First-principles data

crystal & space group & functional & result \\
\hline
Y2Zn2Se & R-3m & r²SCAN & d$_{NN}$(Zn–Zn) 2.38 Å; distance between the nearest yttrium and selenium atoms 2.94 Å \\
ZrPd$_{4}$Pt & Cmmm & r²SCAN & d$_{NN}$(Pd–Pd) 2.78 Å; distance between the nearest zirconium and palladium atoms 2.78 Å; distance between the nearest palladium and platinum atoms 2.79 Å \\
FeNi & Fd$\bar{3}$m & r²SCAN & distance between the nearest iron and nickel atoms 2.44 Å \\
Li4US5 & I4/m & r²SCAN & distance between the nearest uranium and sulfur atoms 2.50 Å; distance between the nearest lithium and sulfur atoms 2.54 Å \\